HfZr$_{2}$N$_{3}$ in P$\bar{6}$m2 by MS2 -> cell volume per atom 11.8 A^3/atom
Ni$_{5}$InTe in P4/mmm by MACE-MPA-0 (machine-learned potential) -> Hill-averaged shear modulus G$_{H}$ 48.14 GPa, E$_{VRH}$ 129.4 GPa, elastic stiffness constant C$_{11}$ 171.9 GPa, elastic stiffness constant C$_{12}$ 116.0 GPa, elastic stiffness constant C$_{13}$ 120.4 GPa, elastic stiffness constant C$_{33}$ 193.3 GPa